Calculated properties

[r2SCAN ΔSCF on r2SCAN+rVV10 geometries] amorphous Ta2O5 with 4.7 OH per nm², Mo atom (bonded to 2 O and 2 Cl, and to 2 O of the surface) of intact adsorbed MoO2Cl2, coverage 0.79 per nm² (remark: its lab check passed, but had no case like this; one small patch, and a learned potential made the glass; the surface is metastable, as it has a lower form; its calibration, in a metal, may not carry over; less sure, as electrons probably drifted into a level that the hole pulls down; functionals disagree widely; less sure for a transition metal in a compound): Mo 3d5/2 core-level binding energy (CLBE, from the surface's pre-adsorption vacuum level, aligned to one measured peak) = 237.47 eV
[r2SCAN ΔSCF on r2SCAN+rVV10 geometries] bare Mo(110) surface, surface Mo atom (bonded to H and 10 Mo, and to C of the adsorbate; level with the adsorbate-free surface's top heavy atom) beside intact adsorbed HCHO, coverage 0.89 per nm²: E_B(Mo 3d5/2) (E_F = 0, calibrated to one experimental line) = 227.74 eV, Mo 3d5/2 binding energy shift relative to the substrate peak = -0.15 eV, ΔBE_initial(Mo 3d5/2) vs. substrate peak = -0.02 eV, final-state term of ΔE_B(Mo 3d5/2) relative to the substrate peak = -0.13 eV
[PBEsol ΔSCF on r2SCAN+rVV10 geometries] (3OH + H2O)/GaN(0001) with one adsorbate on each top-layer Ga, Mo atom (in F6Mo; bonded to 6 F, and to O of the surface) of reacted MoF6 (turned into F6MoO (with O from the slab, on Ga)), coverage 0.95 per nm² (remark: its lab check passed, but had no case like this; the slab has an unscreened polarization field; the surface is metastable, as it has a lower form; the slab's own field lowers the top's lines by roughly 0.2 eV against the substrate's; its calibration, in a metal, may not carry over; other products may be lower; less sure, as electrons probably drifted into a level that the hole pulls down; functionals disagree widely; less sure for a transition metal in a compound): Mo 3d5/2 core-level binding energy (CLBE, from the surface's pre-adsorption vacuum level, aligned to one measured peak) = 238.62 eV